Simulation summary

| compound | symmetry | system | functional | remark | result |
|---|---|---|---|---|---|
| amorphous oxide of Ga and Zn in the atomic ratio 1:5 | - | O atom (bonded to 1 Ga and 2 Zn; 2.70 Å from the defect) at an O vacancy with one H 2.3 Å away (charge -1; as H on metal; the missing O was bonded to 1 Ga and 3 Zn; the metals nearest to the vacant site are Zn at 1.3 Å, Ga at 1.5 Å, Zn at 2.0 Å, Zn at 2.4 Å and Zn at 3.5 Å) | r²SCAN | not checked against measurements; a learned potential made the glass; metals trap two of the electrons, and in HSE06 such forms are almost never as stable as charge +1; without the cell's charged background, about 0.2 eV higher per unit of positive charge; with the core hole its sign may differ | initial-state O 1s binding-energy shift (relative to its element's mean in the defect-free film) -0.16 eV; initial-state O 1s binding-energy shift (relative to the same atom without the defect) 0.02 eV |
| HCHO on the θ-CuAl₂(101) surface terminated by Al and Cu | - | - | rev-vdW-DF2 | this method missed its lab check on binding energies | harmonic free energy of adsorption at 10 Pa (200 °C) -0.28 eV; harmonic free energy of adsorption at 10 Pa (300 °C) -0.02 eV; harmonic free energy of adsorption at 10 Pa (400 °C) 0.24 eV |
| diamond cubic silicon | - | Al_Si-Pt_Si associate, total spin moment of 1 μB in the 0 charge state and 0 μB in the -1 charge state | HISS | the spin is unsure; such values missed their lab check | emission width at 0 K (electron capture at charge 0) 0.13 eV; emission width at 0 K (hole capture at charge -1) 0.11 eV |
| Sc in place of one Si atom 1.4 Å below the Si-terminated MnP-type RhSi(011) surface | - | axes b < a < c | RPBE on rescaled rev-vdW-DF2 geometries | the same calculation in rev-vdW-DF2 missed its lab check on pure metals | substitution energy (Sc taken from solid Sc, Si returned to solid Si) 1.01 eV; segregation energy (from the like site 4.2 Å deep, negative if this site is favored) -0.06 eV |
| HZO (HfZrO₄) | Pc | La_Hf, total spin moment of 3 μB in the +2 charge state and 2 μB in the +1 charge state | r²SCAN | the same atoms are lower as another defect; the spin is unsure; one charge would lose its carrier to a band; from an extrapolated curve; such values missed their lab check | relaxation energy (charge +2, from the geometry of charge +1) 0.61 eV; Huang Rhys factor (charge +2, from the geometry of charge +1) 18 |
| monoclinic HfO2 | P21/c | Nb on Hf's site next to interstitial F, charge -2, spin 1, about C1 symmetry, nucleus: Hf with 7 O at 2.01 to 2.27 Å, 3.37 Å from the atom with the most spin | PBEsol on HSE06 geometries | - | net spin on the atom (in its Voronoi cell) 0.012 electrons |
| anatase (titanium dioxide) | - | Mn_Ti, total spin moment of 2 μB in the +1 charge state and 3 μB in the 0 charge state | HSE | the same atoms are lower as another defect; the spin is unsure; may be a broken-symmetry spin state; such barriers missed their lab check, and real ones can be far lower | classical capture barrier from the configuration-coordinate curves (electron capture at charge +1) 0.60 eV |
| F-43m phase of AlAs with C-for-Al substitution at 6.25% of the Al positions (doping level 1.4×10²¹ cm⁻³) | - | periodic dopants in the neutral charge state, lattice vectors of the r2SCAN-relaxed undoped host, spin-orbit effects omitted | r²SCAN | not checked against measurements | band velocity relative to the undoped band's (corrected for the array's band folding, conduction band, at the level that one electron per dopant would reach) 0.94; spectral weight kept by the unfolded band (conduction band, at the level that one electron per dopant would reach) 64 %; share of the band on C (conduction band, at the level that one electron per dopant would reach) 17 %; share of the band on the replaced atom before doping (conduction band, at the level that one electron per dopant would reach) 4.0 % |
| alpha-gallium nitride | - | Hg_Ga, charge +1, spin 1, about Cs symmetry, nucleus: N with 3 Ga at 1.91 to 1.95 Å and 1 Hg at 2.12 Å, 3.57 Å from the atom with the most spin, mean of 2 alike | PBEsol on HSE06 geometries | - | isotropic ¹⁴N hyperfine coupling a 1.35 MHz; axial ¹⁴N hyperfine coupling b (A∥ = a + 2b) 2.09 MHz; quadrupole coupling eQVzz/h of ¹⁴N 0.77 MHz; net spin on the atom (in its Voronoi cell) 0.128 electrons |
| NiSi2 | Fm-3m | Ir on Ni's site, rich limits set by the pure elements or spontaneous vacancies, ignoring other compounds | optB86b-vdW on r2SCAN geometries | not checked against measurements | solution energy (Ni-rich, Ir from bulk Ir) -0.58 eV; solution energy (Si-rich, Ir from bulk Ir) -1.57 eV |
| bare Ru(0001) | - | F atom (bonded to Ti) of intact adsorbed TiF4, coverage 0.99 per nm² | RPBE ΔSCF on r2SCAN+rVV10 geometries | its lab check passed, but had no case like this | core-level F 1s binding energy (from the Fermi level, calibrated to one measured line) 683.87 eV |
| WC | P-6m2 | Ti on W's site, rich limits set by the pure elements or spontaneous vacancies, ignoring other compounds | optB86b-vdW on r2SCAN geometries | not checked against measurements; may not be converged with the cell's size | solution energy (W-rich, Ti from bulk Ti) 0.07 eV; solution energy (C-rich, Ti from bulk Ti) -0.42 eV |